{"formula": "amorphous InGaZnO₄ generated with a cooling rate of 270 K/ps", "case": "O atom (bonded to 2 Ga at 1.77 to 1.78 Å), defect-free, quenched sample 3", "xc": "LAK on r²SCAN geometries", "remark": "such values missed their lab check; a learned potential made the glass", "quadrupole coupling C_Q of ¹⁷O [MHz]": -6.35}